Computed values

r²SCAN+U predicts that NiGaW2O8 (space group Pc) has an atomic volume of 10.6 Å^3/atom. r²SCAN+rVV10 predicts that anti-Th3P4-type Nd4Sb3(332) surface has a γ_surf of 1.16 J m⁻². r2SCAN gives La2Rh3Ga5 (space group Ibam) a room-temperature resistivity of 77.4 μΩ·cm. a fit to the RPA's screening (on r²SCAN's bands) gives SmAlH6 (space group R-3m) a range-separation parameter μ of 1.27 Å⁻¹. r²SCAN+rVV10 predicts that In7Te(111) surface (space group Fm-3m) has a γ_surf of 0.43 J m⁻². r2SCAN gives Ca3Al2O6 (space group R-3) an E_f of -3.22 eV atom⁻¹. In the lab, Ca3Al2O6 (Pa-3) shows a formation enthalpy of -861 kcal/mol, or -3.39 eV/atom (298 K). phonons at Γ and the response to a field (r²SCAN) gives Mg3WN4 (space group Pmn2_1) a static dielectric constant εs (AMSET input) of 8.8 and an effective polar optical phonon energy ħω_po of 82 meV. r2SCAN predicts that monoclinic ZrO2(11-1) surface (space group P2_1/c) has an ionisation energy of 6.83 eV. r2SCAN predicts that V2Mn3Al (space group P-3m1) has a magnetic moment of 0.68 Bohr magnetons per atom. PBE0 gives pseudobrookite-type Al2TiO5 an atomic volume of 10.1 Å^3/atom. r²SCAN's bands fitted to HSE06's (with spin-orbit coupling) gives Sr3CeS7 (space group Imm2) an Eg used (HSE06+SOC) of 1.81 eV. r2SCAN gives Cd3(TeO3)2Cl2 (space group C2/m) an optical dielectric constant of 3.75. the Boltzmann equation for a metal (on r²SCAN's electron-phonon coupling, with PBEsol's spin-orbit correction) gives Sr2IrO3 (space group Immm) a r2SCAN electron mean free path at 300 K, including any spin-orbit correction of 20.9 nm, a phonon-limited electrical resistivity at 300 K of 11.94 μΩ·cm, a 300 K resistivity of 8-nm-wide square nanowires from r2SCAN, corrected for spin-orbit interaction where applicable of 4.4 μΩ·cm, a Drude relaxation time at 300 K (r2SCAN, with any spin-orbit correction) of 42.5 fs, a ratio of worst-direction to best-direction resistivity in r2SCAN, after any SOC correction of 1359.12 and a phonon-limited resistivity at 300 K along the most conductive direction (r2SCAN, with any spin-orbit correction) of 3.99 μΩ·cm. r2SCAN gives CdAlSbTe (space group Pca2_1) an atomic volume of 32.0 Å^3/atom. ensemble Monte Carlo (on r²SCAN's valleys corrected by HSE06) predicts that Zn2SnS4 (space group I-42m) has a relative decrease in electron velocity between the peak-velocity field and twice that field of 26 %, an electron peak velocity v_peak of 1.29 10⁷ cm/s, a field E at which electron vd reaches 90% of v_max of 68 kV/cm, a MC-simulated electron mobility μn along the applied field of 280 cm²/Vs, an electric field at peak electron drift velocity of 99 kV/cm and an average energy per electron in an electric field of 20 kV/cm of 0.047 eV. r²SCAN+rVV10 gives CsSb5S8 (space group Cm) an atomic volume of 27.4 Å^3/atom. r2SCAN predicts that LaPtSi2 (space group Cmcm) has an E_f of -1.10 eV atom⁻¹. r2SCAN predicts that Ba2CuUO6(101) surface (space group I4/m) (remark: may be polar) has a γ_surf of 1.01 J m⁻². r2SCAN predicts that ZrN(20-21) surface (space group P6_3/mmc) has a γ_surf of 2.17 J m⁻². Boltzmann equation in r²SCAN gives ZnGa2GeN4 (space group I-42m) a coherence fraction κC/(κP + κC) at 300 K from r2SCAN BTE calculations of 0.22 %, a highest-to-lowest directional ratio of lattice thermal conductivity κl at 300 K obtained by solving the BTE with r2SCAN force constants of 1.05, a 300 K lattice thermal conductivity (LTC) in the lowest-κ direction from r2SCAN Boltzmann transport calculations of 84.70 W/m-K, a mean fractional phonon linewidth ⟨Γ/ω⟩ at T = 300 K from r²SCAN of 0.4 % and a κl,avg (300 K, phonon BTE, r2SCAN) of 86.00 W/m-K. r²SCAN+rVV10 gives Cd4BeSe5(310) surface (space group I-4) a γ_surf of 0.63 J m⁻². PBEsol predicts that SrCo2In9 (space group P6/mmm) has a magnetic moment of 0.00 Bohr magnetons per atom. HSE06 predicts that OsSn (space group P213) (temperature: 300) has a lattice thermal cond. κ_latt ∥ c (T = 300 K, HSE06, Boltzmann eq.) of 5.70 W/m-K. r²SCAN+rVV10 gives the (10-10) surface of BaSn3O4 (space group P-62c) a γ_surf of 0.55 J m⁻². Boltzmann equation in r²SCAN+U predicts that Ca2Mn3O8 (space group C2/m) has a relative contribution of phonon coherences to the lattice thermal conductivity at 300 K (BTE, r2SCAN+U) of 1.76 % and a mean phonon Γ/ω at 300 K (r2SCAN+U BTE) of 0.77 %. r²SCAN+rVV10 predicts that Hg4SeS3 (space group P3_221) has a shear modulus μ of 14 GPa and an elastic modulus of 36 GPa. HSE06 predicts that Ba2S3 (space group I4_1md) has a calculated band-gap energy of 2.57 eV. HSE06 gives RbAgHfTe3 (space group P2_1/m) a calculated smallest valence-to-conduction band separation at the same k-point of 0.77 eV. HSE06 predicts that Sr2TmTaO6 (space group P2_1/c) (remark: 4f levels left out) has a calculated smallest valence-to-conduction band separation at the same k-point of 5.55 eV. r2SCAN predicts that SrPtSi (space group P-6m2) has a magnetic moment of 0.00 Bohr magnetons per atom. r2SCAN predicts that Y2Ir2Zn (space group Immm) has an atomic volume of 19.9 Å^3/atom. r2SCAN gives Cu3Be (space group P4/mmm) a ρ of 7.92 g cm⁻³, a signed distance to the hull of all other phases (positive above) of 11 meV atom⁻¹, a cohesive energy of 3.91 eV atom⁻¹ and a density of states at the Fermi energy of 0.27 per eV per atom.